{"formula": "LaPtAs (lanthanum platinum arsenide)", "sg": "P-6m2", "case": "(11-20) facet, 8.7 Å film", "xc": "PBEsol", "work function [eV]": 3.71}
{"formula": "Cs2GeBr6", "sg": "Fm-3m", "xc": "HSE06", "remark": "doubtful", "hole effective mass (harmonic mean over directions) [m0]": 1.564}
{"formula": "Pb2GeBr6", "sg": "P-31m", "xc": "r2SCAN+rVV10", "elastic stiffness coefficient c33 [GPa]": 19.99, "elastic stiffness coefficient c44 [GPa]": 5.69, "Poisson's ratio (Voigt–Reuss–Hill average)": 0.308}
{"formula": "Ti2Cu3Al", "sg": "Cmmm", "xc": "AM05", "density of states within about 0.2 eV of the Fermi energy [states/eV per atom]": 0.838, "electron spin polarization in an energy window around E_F [%]": 6.71, "maximum local spin moment [Bohr magnetons]": 0.519}
{"formula": "Ca3PBr3", "sg": "Pm-3m", "xc": "LC-ωPBE", "atomic volume [Å3/atom]": 28.8}
{"formula": "TiAl3-type Pd3In", "sg": "I4/mmm", "case": "Sc substituting for Pd (site 2 of 2), 1 in 24", "xc": "HISS", "density of states within about 0.4 eV of the Fermi energy [states/eV per atom]": 0.258}
{"formula": "intermetallic LaSc2Ga2", "sg": "I4/mmm", "case": "neutral antisite Ga on the La sublattice, 25-atom cell, from the pure elements", "xc": "r2SCAN+rVV10+SOC", "remark": "doubtful: it includes the strain energy of another functional's geometry", "formation energy [eV]": 3.64}
{"formula": "CdHgZnTe3 (cadmium mercury zinc telluride)", "sg": "P3m1", "case": "In incorporated on the Zn sublattice (site 2 of 2), 1 in 8", "xc": "PBEsol+D3(BJ)", "remark": "doubtful: it includes the strain energy of another functional's geometry", "substitutional energy [eV]": 0.68}
{"formula": "TaWC (tantalum tungsten carbide)", "sg": "P-3m1", "case": "Nb incorporated on the Ta sublattice (site 2 of 2), 25% Nb", "xc": "r2SCAN-L", "density of states within about 0.4 eV of the Fermi energy [states/eV per atom]": 0.362}
{"formula": "TaCoTe2 (tantalum cobalt telluride)", "sg": "P21/c", "case": "2D slab, 1 layer", "xc": "HSE06+D3(BJ)", "remark": "doubtful: it includes the strain energy of another functional's geometry", "formation energy [eV atom⁻¹]": -0.09}
{"formula": "intermetallic Cu7Al3", "sg": "C2/m", "xc": "PET-OMat-S (machine-learned potential)", "G_H [GPa]": 36.80, "Hill-averaged Young's modulus [GPa]": 100.7, "Poisson's ratio (Voigt–Reuss–Hill average)": 0.369, "polycrystalline longitudinal sound velocity [km s⁻¹]": 5.048, "speed of sound (shear waves, polycrystal) [km s⁻¹]": 2.301, "θ_D from the mean sound velocity [K]": 332.2}
{"formula": "intermetallic Mg4NiCu", "sg": "P4/mcc", "case": "(101) facet, 8.0 Å film", "xc": "r2SCAN+rVV10", "density of states within about 0.2 eV of the Fermi energy [states/eV per atom]": 0.418}
{"formula": "KIO3", "sg": "R3", "xc": "HISS", "calculated largest energy gap near the Fermi level [eV]": 5.035, "calculated highest occupied to lowest unoccupied eigenvalue gap [eV]": 5.035, "measured": "KIO3 (P1): optical gap = 4.02 eV (single crystal, 298 K, optical absorption edge)"}
{"formula": "intermetallic Au2AgIn", "sg": "I-4m2", "case": "(100) facet, 6.1 Å film", "xc": "PBEsol", "E_surf [J/m2]": 1.05}
{"formula": "YZnRhGe2 (yttrium zinc rhodium germanide)", "sg": "I-4m2", "xc": "LDA", "density of states within about 0.2 eV of the Fermi energy [states/eV per atom]": 0.378}
{"formula": "IrCuIn4", "sg": "Fmmm", "case": "neutral Ir vacancy, 24-atom cell", "xc": "HSE06", "density of states within about 0.4 eV of the Fermi energy [states/eV per atom]": 0.403}